Compound & Case & Method & Remark & Bader charge of the Ga atom [e] & Total Bader charge of the ligands [e] & Outward displacement of the Ga atom [Å] & Length of the Ga atom's shortest bond to the surface [Å] & Number of the Ga atom's remaining bonds to the surface \\
\hline
bare β-Ga2O3(010) & top Ga atom (originally bonded to 3 O) carrying 3 dmae (the surface has 3 H on its O atoms; dmae = 2-dimethylaminoethoxide), 1.37 nm² cell & r2SCAN+rVV10 & a state may be metastable; crowded by its periodic images; the surface is metastable, as it has a lower form & 1.99 & -1.83 & 0.42 & 1.83 & 2 \\
GaF₃(011̄2) carrying one additional GaF₃ formula unit & added Ga atom (originally bonded to 6 F) carrying 1 OCH3 (the surface has 1 F fewer), 2.01 nm² surface cell & r2SCAN+rVV10 & a state may be metastable & 2.14 & -0.57 & -0.01 & 1.91 & 4 \\